According to r2SCAN+rVV10, Pd_i in CdTe has a palladium Bader net charge at a total defect charge of +1 of -0.19 e and a palladium Bader net charge at a total defect charge of 0 of -0.28 e.